Task: estimate the r2SCAN result for Fe$_{3}$Mn$_{2}$V$_{4}$O$_{18}$ in P-1, No. 2.
Answer: highest spin magnetic moment among all atomic sites 4.080 μ_B

Task: estimate the PBEsol+D3 result for In$_{4}$NPAs$_{2}$ in Pm, No. 6 (-2.4% uniaxial strain along [010]).
Answer: V/N 23.6 Å³ per atom

Q: What does PBEsol give for rock-salt carborundum in Fm-3m, No. 225 (+2% biaxial strain in the (001) plane)?
A: The lowest q = 0 optical phonon frequency ν$_{opt}$ (minus sign if imaginary) is 296.1 cm-1.

Q: What does MACE-MPA-0 (machine-learned potential) give for monoclinic zirconium(IV) oxide?
A: The lowest q = 0 optical phonon frequency ν$_{opt}$ (minus sign if imaginary) is 96.37 cm-1.

Q: What does PBE give for Mo$_{3}$Ti$_{3}$Hf$_{2}$N$_{8}$ in Pm, No. 6 (at 15 GPa)?
A: The V/N is 10.0 Å³ per atom.

Task: estimate the PET-OMat-S (machine-learned potential) result for MnFePd3Co3 in P2/m.
Answer: V/N 13.1 Å³ per atom

Q: What does PBEsol give for an atomically thin sheet of germanium(II) selenide (GeSe) (+1.5% biaxial strain in its plane)?
A: The electron affinity (EA) is 3.49 eV.

Q: What does PBEsol give for NbTaHf$_{2}$C$_{4}$ in Cmmm, No. 65 (remark: doubtful: it includes the strain energy of another functional's geometry)?
A: The relative energy E$_{rel}$ (reference: P2/m ordering) is 20.29 meV atom⁻¹.

Q: What does PBEsol give for Al4Br7 in R-3m?
A: The hole effective mass m$_{h}$* harmonically averaged over directions is 2.361 m0.

Task: estimate the PBEsol result for Ag2ZnSnTe4 in I-42m (-1.5% uniaxial strain along [001]).
Answer: V/N 30.9 Å³ per atom

Task: estimate the PBEsol+D3 result for ordered Ga$_{0.5}$Al$_{0.5}$N in P3m1, No. 156.
Answer: calculated band gap 2.63 eV

Q: What does WC give for ordered Ta$_{0.25}$Nb$_{0.75}$C in P-6m2, No. 187 (remark: doubtful)?
A: The density of states N(E) averaged over approximately E$_{F}$ ± 0.2 eV is 0.436 states/eV per atom.

Q: What does r2SCAN give for Hf$_{2}$N$_{2}$O in C2/c, No. 15 (-2% biaxial strain in the (001) plane) (remark: doubtful)?
A: The hole effective mass m$_{h}$* harmonically averaged over directions is 0.732 m0.

Q: What does PBE give for NiPtIrRu in Pmmm, No. 47?
A: The calculated band gap is 0.00 eV.

Task: estimate the PBE result for Fe$_{3}$O$_{5}$ in Amm2, No. 38 (+4.5% shear strain between [010] and [100]).
Answer: magnetic moment 0.81 μ_B/atom

Task: estimate the r2SCAN result for CdHgSeTe in Pmm2 (+5.4% shear strain between [001] and [010]).
Answer: strain-induced change in total energy 5.712 meV atom⁻¹ and tangential stress 1.059 GPa

Q: What does r2SCAN give for PtTiTe$_{4}$ in P2/m, No. 10?
A: The magnetic moment is 0.05 μ_B/atom.

Task: estimate the PBEsol result for ScAuZnO$_{4}$ in R3m, No. 160.
Answer: density of states N(E) averaged over approximately E$_{F}$ ± 0.2 eV 0.262 states/eV per atom

Task: estimate the r2SCAN result for ordered Sc$_{0.5}$In$_{0.5}$N in R-3m, No. 166 (at 2 GPa).
Answer: V/N 11.9 Å³ per atom

Q: What does MACE-MPA-0 (machine-learned potential) give for YC$_{6}$ in P6$_{3}$/mmc, No. 194?
A: The isotropic shear modulus μ (Hill approximation) is 108.6 GPa, the Hill Young's modulus E$_{H}$ is 273.4 GPa, the elastic stiffness coefficient c$_{11}$ is 648.5 GPa, the elastic stiffness coefficient c$_{12}$ is 98.16 GPa, the elastic stiffness coefficient c$_{13}$ is 108.1 GPa and the elastic stiffness coefficient c$_{33}$ is 153.2 GPa.

Q: What does PBE give for NiPtGe$_{2}$ in Pmc2$_{1}$, No. 26 (+2.4% biaxial strain in the (001) plane)?
A: The density of states N(E) averaged over approximately E$_{F}$ ± 0.2 eV is 0.336 states/eV per atom and the average of the two in-plane principal stresses (tension taken as positive) is 3.409 GPa.

Task: estimate the r2SCAN+D3(BJ) result for ordered AlSe$_{0.5}$S$_{0.5}$ in R3m, No. 160.
Answer: V/N 23.2 Å³ per atom

Q: What does LDA give for Fe2CoNi in P2/m (remark: doubtful: it includes the strain energy of another functional's geometry)?
A: The formation energy per atom is 0.05 eV atom⁻¹.

Q: What does PBEsol give for zirconium(III) nitride (ZrN) in Fm-3m, No. 225 (on the lattice of NbN)?
A: The density of states N(E) averaged over approximately E$_{F}$ ± 0.2 eV is 0.285 states/eV per atom.